Calculated properties

Compound; Symmetry; System; Method; Formation enthalpy [eV per atom]
ordered Hg0.5Zn0.5F2; I41/a; NM calculation; r2SCAN meta-GGA; -2.1
cobalt gallium germanide Co2GaGe2; P-3m1; -; DFT (PBEsol); -0.3
Cu6IrO8; P-1; -; r2SCAN meta-GGA; -0.7
niobium oxide Nb36O37; Cmmm; -; r2SCAN meta-GGA; -2.2
Ac3P2S; Immm; -; r2SCAN+rVV10; -2.0
Si(CN2)2; Pn-3m; -; HSE06 hybrid DFT; -0.2
magnesium manganese tungsten nitride MgMnW3N5; R3m; -; r2SCAN meta-GGA; -0.7
Na8Ca intermetallic; I4/mmm; -; r2SCAN meta-GGA; 0.0
TlAgMgCdSe4; I-4; NM calculation; r2SCAN meta-GGA; -0.7
Mg2GeO4; Imma; -; HSE06 hybrid DFT; -2.4
gadolinium yttrium gallium oxide GdY17Ga6O36; Cm; -; r2SCAN meta-GGA; -3.4
Ga2SiTe; P-4m2; -; r2SCAN+rVV10; -0.2